GGA-PBEsol run on diffusion of the pair of substitutional Cl and a vacancy on Si sites along the Σ11 (113)[1-10] symmetric tilt grain boundary in fluorite NiSi2 (remark: not checked against measurements) finished: migration barrier (along [1-10]) = 1.65 eV, migration barrier (along [33-2]) = 2.26 eV, migration barrier in the easiest direction minus the bulk's = 0.05 eV, migration barrier in the easiest direction minus the bulk's, plus the segregation energy = -1.03 eV